Computed values

Compound & Symmetry & Method & Unscreened intraband plasma energy [eV] & Minimum unscreened ħω_p over polarizations [eV] & Energy of the lowest plasmon mode [eV] & Absorptance averaged over the solar spectrum in the opaque limit [%] & Visible light transmittance of a 10 nm film [%] & Energy width ΔE of the hyperbolic window [eV] \\
\hline
ZrSe (zirconium selenide) & #62 & DFT (r2SCAN) & 2.20 & 1.63 & 19.38 & 52 & 32 & 0.00 \\
Yb-Os-Al compound YbOs2Al10 & #63 & DFT (r2SCAN) & 2.05 & 1.79 & 17.85 & 45 & 15 & 0.00 \\